DFT results

With r²SCAN+rVV10, we obtain for a surface O atom (bonded to Si, and to Zr of the adsorbate; 0.4 Å below the adsorbate-free surface's top heavy atom) beside the adsorbed product of the step O-H* + Zr(NMe2)4 → O-Zr(NMe2)3* + HNMe2 on (101)-oriented α-cristobalite SiO2 with a single-silanol surface concentration of 4.9 × 10¹⁴ cm⁻² (surface coverage 0.61 nm⁻²) (remark: the product may have lower forms) a bond length d(O-Si) of 1.59 angstrom and an O–Zr(ads) bond length of 2.01 angstrom.